DFT results

| Compound | Symmetry | Case | Theory | V_Pt formation energy (RPA-corrected) [eV] |
|---|---|---|---|---|
| hexagonal Li$_{2}$LaPt$_{3}$ | No. 191 | neutral Pt monovacancy | r²SCAN with the RPA's correction | 2.44 |
| tetragonal TaPt$_{5}$Si | No. 123 | neutral Pt monovacancy | r²SCAN with the RPA's correction | 1.56 |
| LaPt3Al2 | P6/mmm | neutral Pt vacancy | r²SCAN with the RPA's correction | 2.67 |
| B2 PtAl | - | neutral Pt monovacancy | r²SCAN with the RPA's correction | 1.16 |